First-principles data

Formula & Symmetry & Case & Functional & Result \\
\hline
Ba3Pd2Sn2 & Pbcm & - & r2SCAN meta-GGA & barium 5d density of states at the Fermi energy per eV per barium atom 0.31; palladium 4d density of states at the Fermi energy per eV per palladium atom 0.22; tin 5s density of states at the Fermi energy per eV per tin atom 0.018; tin 5p density of states at the Fermi energy per eV per tin atom 0.62 \\
MgGa2Sn2 & P4/mbm & - & r2SCAN meta-GGA & unscreened Drude ħω_p 7.44 eV; smallest principal Drude plasma energy ħω_p 6.86 eV; lowest plasmon energy 13.36 eV; LSPR quality factor −ε′/ε″ (λ = 633 nm) 1.2; fraction of incident sunlight absorbed by an opaque specimen 15 %; luminous transmittance of a 10 nm thick film 10 % \\
SrFe4Sn6 & Fmm2 & 119Sn Mössbauer spectrum & r2SCAN meta-GGA & mean isomer shift δ with respect to CaSnO3 or SnO2 2.20 mm/s \\
LaSbS & P4/nmm & - & r²SCAN+rVV10 & DOS at EF with SOC 0.09 per eV per atom \\
ScPtP & Pnma & - & r2SCAN meta-GGA & ħω_p 1.11 eV; Fermi-surface rms average of vF 3.81 ×10⁵ m/s; ρ·λ 158 ×10⁻¹⁶ Ω m²; minimum plasma energy ħω_p 1.03 eV; max. plasma freq. 1.22 eV; electrical resistivity times electron mean free path (ρ·λ) for transport along the best axis 124 ×10⁻¹⁶ Ω m² \\
Pd5Pt2Au2 & P-1 & - & r2SCAN meta-GGA & formation enthalpy -0.02 eV per atom \\
Li2B2Se5 & C2/c & - & r2SCAN meta-GGA & electron density-of-states effective mass 1.0 m0; CB effective density of states at room temperature 2.6e+19 per cm³; energy offset of the second conduction band from the first 0.34 eV; effective mass of holes 0.99 m0; density of states effective mass of holes 1.1 m0; NV (300 K) 2.8e+19 per cm³ \\
Cs3KAg2H6 & P-3m1 & - & r²SCAN+rVV10 & Vzz(K) 0.47 ×10²¹ V/m²; asymmetry parameter η of the K EFG tensor 0.00; K quadrupolar coupling constant CQ (absolute value) 0.691 MHz; highest K NQR frequency 0.345 MHz; Vzz(Ag) 36.2 ×10²¹ V/m²; asymmetry parameter η of the Ag EFG tensor 0.00 \\
Cs2CaPd3F12 & R-3m & - & r2SCAN meta-GGA & Vzz(Cs) 2.63 ×10²¹ V/m²; asymmetry parameter η of the Cs EFG tensor 0.30; Cs quadrupolar coupling constant CQ (absolute value) 0.219 MHz; highest Cs NQR frequency 0.046 MHz; Vzz(Ca) 3.89 ×10²¹ V/m²; asymmetry parameter η of the Ca EFG tensor 0.12 \\
C27H27NO4 & P1 & - & r²SCAN+rVV10 & E above hull 172 meV atom⁻¹; atomisation energy per atom 5.03 eV per atom; theoretical density 1.40 g cm⁻³ \\
K3Tb(PO4)2 & P2_1/m & - & r2SCAN meta-GGA & elastic constant C44 27.9 GPa; elastic constant C55 33.2 GPa; elastic constant C66 24.7 GPa; elastic constant C15 2.5 GPa; elastic constant C25 4.3 GPa; elastic constant C35 4.9 GPa \\
C5H9NO3S & P-1 & - & r²SCAN+rVV10 & electron band mass 5.00 m0 \\
HgUBr3 & R-3 & - & r²SCAN+rVV10 & effective mass of electrons in the (001) plane 13 m0; electron m* (∥ c) 9.6 m0 \\
Sr2(SO3)(SO4) & Cm & - & r²SCAN + spin-orbit coupling & r²SCAN energy gap with spin-orbit interaction 5.64 eV \\
CaMg2WO6 & R3 & - & r2SCAN meta-GGA & bulk modulus divided by modulus of rigidity 1.98; vl 6.50 km s⁻¹; shear-wave speed cs 3.57 km s⁻¹; average sound velocity 3.98 km s⁻¹; ΘD 525 K; κ_min 1.5 W m⁻¹ K⁻¹ \\
YAlSn & Cmcm & - & r2SCAN meta-GGA & modulus of elasticity in shear 40.4 GPa; modulus of elasticity 102 GPa; Poisson ratio 0.26; theoretical density 5.50 g cm⁻³; K 71.2 GPa; elastic anisotropy index Aᵁ 0.78 \\